Computed values

| Formula | Symmetry | Case | Method | Remark | ΔEf [eV] |
|---|---|---|---|---|---|
| S9SeSn4Ti | P1 | neutral S monovacancy (V_S) (site 5 of 9), 30-atom cell, chemical potentials of the pure elements | DFT-LDA | doubtful: it includes the strain energy of another functional's geometry | 1.74 |